Calculated properties

a free-standing (010) film of 5 cation layers cut from antipolar orthorhombic (Pbca) ZrO2, indexed on a 10.1 × 5.3 × 5.1 Å cell, bare / PBEsol on r2SCAN+rVV10 geometries (remark: not checked against measurements) / surface energy (mean of both faces) 1.6 J/m² / energy relative to the bulk monoclinic (P21/c) phase 545.2 meV per cation / energy of the crystal that it was cut from relative to the bulk monoclinic (P21/c) phase 41.0 meV per cation / magnitude of the difference between its faces' vacuum levels 0.00 eV
free-standing Hf₀.₅Zr₀.₅O₂ slab (parent phase: monoclinic P21/c, orientation: (110), cation layers: 8), Hf and Zr in alternate planes, with 3 × (O replaced by 2 F) on each face per 38 Å² cell / r2SCAN+rVV10 (remark: not checked against measurements) / surface energy (mean of both faces, relative to the crystal and free HF and H2O at 0 K) -0.7 J/m² / energy relative to the bulk monoclinic (P21/c) phase and free HF and H2O at 0 K -215.4 meV per cation / energy of the crystal that it was cut from relative to the bulk monoclinic (P21/c) phase 0.4 meV per cation / energy change from the bare film (per O replaced by 2 F, taking up HF and giving off H2O, negative if favorable) -2.009 eV / magnitude of the difference between its faces' vacuum levels 0.17 eV / change in ionisation energy from the bare film (from the bulk band edge, mean of both faces) 3.68 eV
niobium disilicide in No. 181, (112̄1) surface, outer planes as cut: NbSi/Si/NbSi2/NbSi at depths of 0.0/0.1/0.4/0.8 Å / rev-vdW-DF2 (remark: not checked against measurements) / surface energy 2.1 J/m²
titanium monosilicide in No. 62, (1 1 1) surface, outer planes as cut: Si/Ti/Ti/Si at depths of 0.0/0.3/0.5/0.8 Å, axes: 6.5 × 3.6 × 5.0 Å / r2SCAN+rVV10//rev-vdW-DF2 (remark: not checked against measurements) / surface energy 2.6 J/m²
a free-standing (001) film of 6 cation layers cut from monoclinic (P21/c) HfO2, with 1 × (3 O replaced by 2 N) on each face per 26 Å² cell / one-shot HSE06 on r2SCAN+rVV10 orbitals and geometries (remark: not checked against measurements) / surface energy (mean of both faces, relative to the crystal and free NH3 and H2O at 0 K) 4.7 J/m² / energy relative to the bulk monoclinic (P21/c) phase and free NH3 and H2O at 0 K 1276.0 meV per cation / energy change from the bare film (per 3 O replaced by 2 N, taking up NH3 and giving off H2O, negative if favorable) 4.996 eV / change in ionisation energy from the bare film (from the bulk band edge, mean of both faces) 0.31 eV
unsupported (112) thin film of I41/amd anatase TiO₂ with a thickness of 6 metal-atom layers, with 2 H2O taken up on each face per 29 Å² cell / PBEsol on r2SCAN+rVV10 geometries (remark: the same calculation in r2SCAN+rVV10 missed its lab check) / surface energy (mean of both faces, relative to the crystal and free H2O at 0 K) -0.4 J/m² / energy change from the bare film (per H2O taken up, negative if favorable) -1.143 eV
free-standing rs-MgO(110) (bulk space group Fm-3m, thickness of 10 cation layers), 2×2 cell, with 5 HF taken up on each face per 50 Å² cell / LDA on r2SCAN+rVV10 geometries (remark: not checked against measurements) / surface energy (mean of both faces, relative to the crystal and free HF at 0 K) -1.9 J/m² / energy relative to the bulk rock salt (Fm-3m) phase and free HF at 0 K -296.7 meV per cation / energy change from the bare film (per HF taken up, negative if favorable) -2.766 eV
Ag in Fm-3m, (7 7 -1) surface, unreconstructed, vicinal to (110) / LDA on rescaled PBEsol geometries (remark: not checked against measurements) / surface energy 1.4 J/m²
Rh2Si in Pnma, (100) surface, outer planes as cut: Rh/Si/Si/Rh at depths of 0.0/0.3/0.7/1.0 Å, axes: 5.5 × 3.9 × 7.4 Å / RPBE//rev-vdW-DF2 (remark: not checked against measurements) / surface energy (at mid-range chemical potentials) 1.6 J/m²
Al₅W in No. 182, (101̄2) surface, outer planes as cut: Al2/AlW/Al2/AlW at depths of 0.0/0.5/1.0/1.5 Å / r2SCAN+rVV10//rev-vdW-DF2 (remark: not checked against measurements) / surface energy (at mid-range chemical potentials) 2.4 J/m²
scandium trialuminide, (3 3 2) surface, L12 structure, unreconstructed, vicinal to (111), lowest-energy edge termination in PBEsol at midway chemical potentials, whose least coordinated atom is Al with 7 neighbours, with 0.33 fewer Sc atoms per period than the crystal and its terraces would have / r2SCAN+rVV10 on rescaled PBEsol geometries (remark: not checked against measurements) / surface energy (chemical potentials midway between the pure elements' limits) 1.6 J/m²
platinum monosilicide in No. 62, (0 0 1) surface, outer planes as cut: Pt/Pt/Si/Si at depths of 0.0/0.7/1.3/2.3 Å, axes: 5.7 × 3.6 × 6.0 Å / RPBE//rev-vdW-DF2 (remark: not checked against measurements) / surface energy (at mid-range chemical potentials) 1.4 J/m²
Pd2Si in P-62m, (10-11) surface, outer planes as cut: Pd/Pd/Si/PdSi at depths of 0.0/0.5/0.7/1.2 Å / rev-vdW-DF2 (remark: not checked against measurements) / surface energy (at mid-range chemical potentials) 1.7 J/m² / surface energy (Si-poor limit) 1.8 J/m² / surface energy (Si-rich limit) 1.6 J/m²
freestanding (011̄2)-oriented α-Al₂O₃ (corundum structure, R3̄c) film 5 cation layers thick, indexed on a 4.8 × 4.8 × 13.0 Å cell, bare / LDA on r2SCAN+rVV10 geometries (remark: not checked against measurements) / surface energy (mean of both faces) 2.5 J/m² / energy relative to the bulk α (corundum, R-3c) phase 750.8 meV per cation / magnitude of the difference between its faces' vacuum levels 1.76 eV
a free-standing (0001) film of 4 cation layers cut from wurtzite (P63mc) ZnO, 2×2 cell, with 1 × (O²⁻ added on the positive face and O²⁻ taken off on the negative face) per 36 Å² cell / one-shot HSE06 on r2SCAN+rVV10 orbitals and geometries (remark: not checked against measurements) / surface energy (mean of both faces) 1.5 J/m² / energy relative to the bulk wurtzite (P63mc) phase 419.0 meV per cation